Calculated properties

transition-state theory on r2SCAN+rVV10 run on Zn adatom at a close-packed Au(100) step (remark: this method missed its lab check on barriers) finished: rate per path of hopping along the step's foot (25 °C) = 5000 s⁻¹, rate per path of hopping along the step's foot (100 °C) = 320000 s⁻¹, rate per path of hopping along the step's foot (250 °C) = 3.6e+07 s⁻¹, rate per path of hopping along the step's foot (400 °C) = 4.9e+08 s⁻¹
transition-state theory on r2SCAN+rVV10 run on one Mn adatom at the triangular-microfaceted B step of the Re(0001) surface (remark: this method missed its lab check on barriers) finished: rate per path of hopping along the step's foot (25 °C) = 3.1e+08 s⁻¹, rate per path of hopping along the step's foot (100 °C) = 1.7e+09 s⁻¹, rate per path of hopping along the step's foot (250 °C) = 1.1e+10 s⁻¹, rate per path of hopping along the step's foot (400 °C) = 3.3e+10 s⁻¹
transition-state theory on RPBE with PBEsol's prefactor run on isolated Mg adatom at the A step of stepped Ru(0001) (square microfacet) (remark: the same calculation in r2SCAN+rVV10 missed its lab check on barriers) finished: rate per path of hopping along the step's foot (25 °C) = 9.2e+07 s⁻¹, rate per path of hopping along the step's foot (100 °C) = 8e+08 s⁻¹, rate per path of hopping along the step's foot (250 °C) = 9.4e+09 s⁻¹, rate per path of hopping along the step's foot (400 °C) = 3.7e+10 s⁻¹
transition-state theory on RPBE with r2SCAN+rVV10's prefactor run on Ti adatom at a close-packed Ir(100) step (remark: the same calculation in r2SCAN+rVV10 missed its lab check on barriers) finished: rate per path of hopping along the step's foot (25 °C) = 1.6 s⁻¹, rate per path of hopping along the step's foot (100 °C) = 530 s⁻¹, rate per path of hopping along the step's foot (250 °C) = 400000 s⁻¹, rate per path of hopping along the step's foot (400 °C) = 1.6e+07 s⁻¹